Calculations on hexagonal Ti3Ir2Ge3 (space group P-62m, hexagonal) with DFT (PBEsol) yield a theoretical energy gap of 0.00 eV. With HSE06 hybrid DFT, we obtain for Al5As2Sb3 (space group R3m) (on the lattice of Ga5As2Sb3) a theoretical energy gap of 1.13 eV. Calculations on monoclinic Al4N3P (space group Pm, monoclinic) (+3% biaxial strain in the (001) plane, other dimensions held) with DFT-LDA yield a theoretical energy gap of 0.59 eV. Calculations on Li4BaSb2 (space group R-3m) (on the lattice of Li4BaAs2) with r2SCANh yield a theoretical energy gap of 0.86 eV.